Computed values

Formula; System; Method; Remark; Ru 3d5/2 core-electron binding energy (CEBE) from EF on a scale anchored to one measured line [eV]; Ruthenium 3d5/2 core-electron binding energy shift (ΔCEBE) from the same level in the substrate [eV]
clean Ru(0001) surface; "surface Ru atom (bonded to 9 Ru, and to Cl of the adsorbate; level with the adsorbate-free surface's top heavy atom; one of 4 alike) beside intact adsorbed NbCl5, at a coverage of 0.99/nm²"; RPBE ΔSCF on r2SCAN+rVV10 geometries; its lab check passed, but had no case like this; 279.67; -0.33